Formula, System, Functional, Remark, Surface-normal component of the infrared intensity per cell [km/mol]
H-terminated Si(110) (apart from the reaction site), "band of the antisymmetric stretch of H bonded to two Si (one mode per cell) at the reacting site after the step SiH3* → SiH* + H2(g) (at two bonded surface atoms (Ge-SiH3 and Ge-H)), lateral cell size 1.3 nm²", rev-vdW-DF2, not checked against measurements; the product may have lower forms, 60
α-cristobalite SiO2(101) with 4.9 NH2 per nm², "band of the twist of NH2 bonded to Hf and Si (mixed with the rock of NH2 bonded to Hf and Si; one mode per cell) at the reacting site after the step N-H* + Hf(NEtMe)4 → N-Hf(NEtMe)3* + HNEtMe, 1.6 nm² cell", DFT-PBEsol, not checked against measurements; one of several forms of this termination; the product may have lower forms, 10
β-Si3N4(0001) with 6.0 NH2 and 6.0 NH per nm², "band of the N-H stretch of weakly hydrogen-bonded NH bonded to two Si (2 modes per cell) at the reacting site before the step Mo(CO)6 → Mo(CO)5* + CO, 1.5 nm² cell", DFT-PBEsol, not checked against measurements, 37